Computed values

Mg2NbN3 (C2/c), interstitial Mg
functional: r2SCAN with HSE06 band edges
remark: further charges may be stable
number of unpaired electrons in the +2 charge state: 0.00
number of unpaired electrons in the +1 charge state: 1

α-pentalithium aluminate, interstitial Li, defect formation energy minimized over growth conditions
functional: r2SCAN with HSE06 band edges
remark: further charges may be stable
formation energy with the Fermi level at midgap: -0.62 eV

Cu2HgGeSeS3 (Cm), F on Se's site, in the growth that favours it most
functional: r2SCAN with HSE06 band edges
remark: further charges may be stable
formation energy with the Fermi level at midgap: 0.82 eV

Ba2Mn3Sb2O2 (I4/mmm), Ba and Mn on each other's sites, charge: 0
functional: r2SCAN
remark: ends as another defect, in which an exchanged atom lies far from the site that it was given
site-exchange energy for two neighboring atoms: 2.03 eV

BaMg(CO3)2 (R-3), Al on Mg's site
functional: HSE06
(+/0) thermodynamic transition level above the valence band edge: 5.21 eV
(+/0) thermodynamic transition level below the conduction band edge: 1.04 eV
(2-/3-) thermodynamic transition level above the valence band edge: 5.82 eV
(2-/3-) thermodynamic transition level below the conduction band edge: 0.44 eV

AgCdInSe₃ (Cm, #8), Cd-on-Ag antisite defect, defect formation energy minimized over growth conditions
functional: r2SCAN+rVV10 with HSE06 band edges
formation energy with the Fermi level at midgap: -0.07 eV

rock-salt ZrC (Fm-3m), (100) surface, ending in ZrC over ZrC
functional: r2SCAN
electron work function: 4.10 eV
experiment: ZrC (Fm-3m): work function = 3.8 eV

h-boron nitride, substitutional Al impurity at the B site
functional: HSE06
remark: shallow levels aren't counted
upper limit of the stable charge-state range: 0 e

CdSbP (C2, #5), substitutional Ge impurity at the P site
functional: r2SCAN+rVV10 with HSE06 band edges
(0/-) thermodynamic transition level above the valence band edge: 0.01 eV
(0/-) thermodynamic transition level below the conduction band edge: 0.71 eV

CaYCuTeSe₂ (Cmcm, #63), vacant Te site
functional: r2SCAN+rVV10 with HSE06 band edges
remark: further charges may be stable
(2+/0) thermodynamic transition level above the valence band edge: 0.41 eV
(2+/0) thermodynamic transition level below the conduction band edge: 1.05 eV

BaAgAs (P6₃/mmc, #194), interstitial Ag, defect formation energy minimized over growth conditions
functional: r2SCAN+rVV10 with HSE06 band edges
remark: further charges may be stable
charge-state +1 formation energy (EF at the VB maximum): 2.02 eV
charge-state 0 formation energy (EF at the VB maximum): 2.47 eV
charge-state -1 formation energy (EF at the VB maximum): 2.81 eV
charge-state -2 formation energy (EF at the VB maximum): 3.92 eV

Ca₄As₃ (Pbam, #55), substitutional N impurity at the As site, 8i, frac. coords. 0.16 0.18 0.23, growth conditions minimizing the defect's E_form
functional: r2SCAN+rVV10 with HSE06 band edges
remark: further charges may be stable
formation energy with the Fermi level at midgap: 1.31 eV

Pt₂CuIn(111) surface (P4/mmm, #123), Pt₂CuIn-terminated, with Pt₂CuIn beneath
functional: r2SCAN
electron work function: 4.86 eV

HfTi₇N₈(111) surface (Fm3̄m, #225), terminated by a half layer of Ti, with 4 N beneath
functional: r2SCAN
mean E_surf: 3.21 J/m2
mean tensile surface stress τ (in-plane average): -0.6 N/m

Cu₂MgSiSe₄ (Pmn2₁, #31), vacant Cu site
functional: DD-RSH-CAM
(0/-) thermodynamic transition level above the valence band edge: 0.11 eV
(0/-) thermodynamic transition level below the conduction band edge: 2.80 eV

Gd₆MoO₁₂ (R3̄, #148), neutral vacant O site, Wyckoff position 18f (0.04, 0.18, 0.89), in the O-rich limit
functional: r2SCAN
unrelaxed defect formation energy: 5.72 eV
change in net magnetic moment: 2 μ_B

aluminum arsenide, vacancy–Si defect pair (Va_Al–Si_Al)
functional: r2SCAN
remark: Si_Al–v_Al can rearrange into a lower defect; v_Al can rearrange into a lower defect
binding energy of the complex (energy released on pairing) for Si_Al⁺ + Va_Al⁰ ⇌ (Si_Al-Va_Al)⁺: 0.15 eV
binding energy of the complex (energy released on pairing) for Si_Al⁺ + Va_Al⁻ ⇌ (Si_Al-Va_Al)⁰: 0.60 eV
binding energy of the complex (energy released on pairing) for Si_Al⁺ + Va_Al²⁻ ⇌ (Si_Al-Va_Al)⁻: 0.85 eV
binding energy of the complex (energy released on pairing) for Si_Al⁺ + Va_Al³⁻ ⇌ (Si_Al-Va_Al)²⁻: 1.12 eV

gallium arsenide, substitutional Pt impurity at the Ga site
functional: r2SCAN with HSE06 band edges
remark: further charges may be stable
photoluminescence linewidth at 300 K for recombination of a valence-band hole with the defect in charge state -1: 0.21 eV

MgNi₂O₄(001) surface (I4₁/amd, #141), terminated by a half layer of Mg, with 2 O beneath
functional: r2SCAN
direction-averaged surface stress (tensile positive): 1.5 N/m

C4H4CaO6 (C2/c), Ca vacancy
functional: r2SCAN+rVV10 with HSE06 band edges
remark: further charges may be stable
(0/2-) thermodynamic transition level above the valence band edge: 3.01 eV
(0/2-) thermodynamic transition level below the conduction band edge: 3.30 eV

Zn₂VN₃ (Cmc2₁, #36), substitutional Ho impurity at the Zn site
functional: r2SCAN with HSE06 band edges
remark: further charges may be stable; 4f levels left out
(+/0) thermodynamic transition level above the valence band edge: 2.30 eV
(+/0) thermodynamic transition level below the conduction band edge: 0.04 eV

La₃Y₄S₈(110) surface (C2/m, #12), La₂Y-terminated, with 4 S beneath
functional: r2SCAN
electron work function: 3.26 eV

SrLaCrO₄(100) surface (I4mm, #107), SrLaCrO₄-terminated, with SrLaCrO₄ beneath
functional: r2SCAN+U
displacement of surface lanthanum atoms away from the middle of the slab: -0.18 angstrom
displacement of surface strontium atoms away from the middle of the slab: -0.17 angstrom
displacement of surface chromium atoms away from the middle of the slab: -0.11 angstrom

wilhelmkleinite (ZnFe₂(AsO₄)₂(OH)₂), (011) face, terminated by 0.5 H (out of OH), with a half layer of O, a half layer of Zn, a half layer of O, OH₀.₅ (out of OH), FeO, H, O, O, As, O, O, O, Fe and O beneath
functional: r2SCAN+U
displacement of surface hydrogen atoms away from the middle of the slab: 0.07 angstrom